r²SCAN+rVV10 with HSE06 band edges predicts that Fm-3m zirconium nitride (100) on P6_3/mmc sodium antimonide (0001) (remark: this method failed a lab check: a barrier's change between two metals on one substrate) has an electron barrier of -0.46 eV and a hole barrier of 1.35 eV.
r²SCAN+rVV10 gives I-42m Zr3GeO8(001) on Fm-3m strontium selenide (100) a work of separation of 0.55 J/m², a shortest distance across of 2.52 Å and an interface dipole of 0.82 eV.
HSE06 gives Se_Ge substitutional impurity at the NiGe(010)∥Ge(001) interface (2D concentration of 1.55×10¹⁴ atoms per cm²) (remark: an idealized interface; the same calculation in r2SCAN failed its lab check) an energy relative to the main interface site (in place of Ge, in the interior of Ge) of 1.61 eV, an energy relative to the main interface site (in place of Ge, in the third atomic layer of Ge) of 0.76 eV, an energy relative to the main interface site (in place of Ge, in the first atomic layer of NiGe) of 0.00 eV and an energy relative to the main interface site (in place of Ge, in the interior of NiGe) of 0.74 eV.
a dielectric-dependent hybrid + SOC gives PbHfO3/PbZr0.25Sn0.75O3 on PrScO3(001) (remark: this method failed a lab check: barrier for electrons) an electron barrier from the first layer into the second of -0.370 eV.
r²SCAN with HSE06 band edges gives molybdenum disilicide deposited on gallium antimonide (100) (remark: this method failed a lab check: a barrier's change between two contacts on one III–V crystal; this method failed a lab check: a barrier's change between two nitrides or other such compounds on Si or Ge) an electron barrier of 0.52 eV and a hole barrier of 0.02 eV.
r²SCAN+rVV10 predicts that Im-3m niobium(110) on Im-3 iridium triphosphide (110) has a shortest distance across of 2.36 Å and an interface dipole of -0.31 eV.
HSE06 predicts that In_Si substitutional impurity at the TiSi(111)∥Si(001) interface (2D concentration of 1.12×10¹⁴ atoms per cm²) (remark: a nearly equal site gives another shift; an idealized interface; the same calculation in r2SCAN failed its lab check) has an energy relative to the main interface site (in place of Si, in the interior of Si) of 1.30 eV, an energy relative to the main interface site (in place of Si, in the third atomic layer of Si) of 0.64 eV, an energy relative to the main interface site (in place of Si, in the second atomic layer of Si) of 0.00 eV, an energy relative to the main interface site (in place of Si, in the first atomic layer of Si) of -0.01 eV and an energy relative to the main interface site (in place of Si, in the interior of TiSi) of 1.97 eV.
r²SCAN+rVV10 with HSE06 band edges gives Pm-3m Sr3SnO(110) on Cmc21 Ge2ON2(110) (remark: this method failed a lab check: a barrier's change between two metals on one substrate) an electron barrier of 1.38 eV and a hole barrier of 3.08 eV.
r²SCAN+rVV10 gives Pnma NiSi(001) on Pm-3m SrTiO3(100) (remark: this method failed a lab check: work of separation) a work of separation of 1.66 J/m².
r²SCAN+rVV10 predicts that P2_12_12_1 barium metasilicate (001) on P6_3/mmc boron nitride (0001) has a work of separation of 0.36 J/m², a shortest distance across of 2.78 Å and an interface dipole of 0.01 eV.
r²SCAN+rVV10 predicts that P42/mnm MoO2(001) on I4/mmm Ca4Sb2O(001) (remark: this method failed a lab check: work of separation) has a work of separation of 1.69 J/m².
dielectric-dependent PBE0 gives an a-Sn0.6Sc0.4O1.8/SiGe3 stack (remark: a learned potential made the glass; this method failed its lab check) a calculated insulator gap of 3.973 eV.
r²SCAN with HSE06 band edges gives CuIr on amorphous SiO2 (remark: a learned potential made the glass; doubtful) a hole barrier of 5.006 eV.
r2SCAN gives zirconium diboride deposited on germanium(111) an interface energy of 1.70 J/m².
r2SCAN gives a-HfO2 with a crystalline PtRu metal gate (remark: a learned potential made the glass) a work function of the parted electrode of 5.314 eV and a unrelaxed work of separation of 1.465 J/m².
r2SCAN predicts that an a-Si0.7Ge0.3O2/gallium nitride stack (remark: a learned potential made the glass) has an insulator density of 2.598 g/cm³ and an insulator's optical permittivity of 2.217.